DFT (LDA) gives Ga2Al3P2Sb3 (R3m) (remark: doubtful: the gap is so narrow that the bands may be inverted) a conduction-band effective mass of 0.16 m_e. PET-OMAD-S (machine-learned potential) predicts that In2Te3 (indium(III) telluride) (I4_1md, tetragonal) has a heat of formation of -0.23 eV/atom. Experimentally, In2Te3 (F-43m) has a formation enthalpy of -47 kcal/mol (298 K).